formula	system	method	remark	core-level Mo 3d5/2 binding energy (from the Fermi level, calibrated to one measured line) [eV]	core-level Mo 3d5/2 binding-energy shift (relative to the substrate's own line) [eV]
(110) surface of molybdenum with a 2×1 superstructure of oxygen in threefold hollows at half-monolayer coverage	surface Mo atom (bonded to 2 O and 10 Mo, and to O of the adsorbate; 1.1 Å below the adsorbate-free surface's top heavy atom) beside intact adsorbed RuCpEt(CO)2, coverage 0.89 per nm²	PBEsol ΔSCF on r2SCAN+rVV10 geometries	its lab check passed, but had no case like this	228.31	0.41